Computed values

1. tetragonal (P42/nmc) HfO2 with Dy on 6.25% of the cation sites and compensating vacancies on 1.56% of the O sites, stress-free, one quasi-random Hf30Dy2O63 cell: r2SCAN+rVV10 (remark: not checked against measurements) pseudocubic lattice parameter, shortest axis 5.066 Å, middle pseudocubic lattice parameter 5.075 Å, long-axis lattice parameter of the pseudocubic cell 5.154 Å